When orthorhombic BeCN<sub>2</sub> (Cmc2<sub>1</sub>, No. 36) is calculated with DFT (r2SCAN), the volume is 7.5 Å³/atom.
When Hf3SiC4 (R3m) is calculated with DFT (r2SCAN), the volume is 12.3 Å³/atom.